Within HSE, substitutional defect Ti_S in an unsupported 2H-WS2 sheet one monolayer thick (remark: a lower bound, as the guest's own compounds aren't counted; not checked against measurements) is found to have a defect formation energy in the neutral charge state, W-rich limit, hcp Ti reference of 1.57 eV and a defect formation energy in the neutral charge state, S-rich limit, hcp Ti reference of 2.94 eV.
niobium occupying one molybdenum site in a single layer of 2H-MoS2 in vacuum with both in-plane lattice constants expanded by 4% was studied in r2SCAN+rVV10 (remark: a lower bound, as the guest's own compounds aren't counted; not checked against measurements), where its E_f (q = 0, Mo-rich, μ_Nb = μ(bcc Nb)) equals -1.05 eV and its E_f (q = 0, S-rich, μ_Nb = μ(bcc Nb)) equals -3.68 eV.
Ag on Se's site in free-standing monolayer 2H-WSe2 was studied in HSE (remark: a lower bound, as the guest's own compounds aren't counted; not checked against measurements), where its energy of formation when neutral, tungsten-rich, taking silver from its fcc crystal equals 2.48 eV and its energy of formation when neutral, selenium-rich, taking silver from its fcc crystal equals 3.45 eV.